Calculated properties

1. In₂Au₃Sb (space group Cmcm, orthorhombic): r2SCAN meta-GGA unscreened plasma energy of the conduction electrons 5.46 eV, minimum unscreened ħω_p over polarizations 5.30 eV, energy of the lowest-lying plasmon 9.95 eV, −ε1/ε2 at 633 nm 1.0, total solar absorptance of an opaque surface 23 %, fraction of daylight transmitted by a 10-nm-thick film 20 %
2. Ru₅MnZr₆ (space group Immm, orthorhombic): r2SCAN meta-GGA theoretical VBM–CBM gap 0.0 eV
3. Na4CoRh3O8 (space group R-3m): r2SCAN+U ΔE(VB1–VB2) 0.12 eV
4. Co₄Fe₃Mn (space group P4/mmm, tetragonal): r2SCAN meta-GGA magnetic polarization J 2.40 T, P(EF) 68 %
5. CrMoNbTa (space group F-43m, cubic): r2SCAN meta-GGA distance between the nearest niobium and molybdenum atoms 2.74 Å, distance between the nearest tantalum and chromium atoms 2.74 Å, distance between the nearest tantalum and molybdenum atoms 2.74 Å
6. VSm₇O₄Se₈ (space group Pbam, orthorhombic): r2SCAN meta-GGA mean-field transition temperature TMF without 4f moments 18 K, Weiss temperature neglecting the 4f magnetic moments 18 K, bandwidth of the spin-wave dispersion 9.5 meV, spin-wave stiffness coefficient 2.0 meV Å², micromagnetic exchange constant 0.00 pJ/m
7. C15H13Cl2N3O5 (space group Cc): r2SCAN+rVV10 theoretical lowest direct bandgap 2.54 eV
8. Ir₃Mg (space group Imm2, orthorhombic): r2SCAN meta-GGA bulk modulus B 270 GPa
9. MnCuTe₃ (space group P-1, triclinic): r2SCAN meta-GGA heat of formation -0.2 eV/atom
10. AlNi₁₂Ti₃ (space group P4/mmm, tetragonal): r2SCAN meta-GGA ħω_p 2.28 eV, rms electron group velocity at EF 2.47 ×10⁵ m/s, ρ0 × λ 32.2 ×10⁻¹⁶ Ω m², ωp,min 2.01 eV, maximum plasma energy ħω_p 2.40 eV, resistivity × MFP along the best axis 29.1 ×10⁻¹⁶ Ω m²
11. Fr2YCuCl6 (space group Fm-3m): r2SCAN+rVV10 distance between the nearest copper and chlorine atoms 2.55 Å, distance between the nearest yttrium and chlorine atoms 2.64 Å, distance between the nearest francium and chlorine atoms 3.67 Å
12. Mg6AuAl2 (space group P-62m): r2SCAN meta-GGA g(EF) 0.38 per eV per atom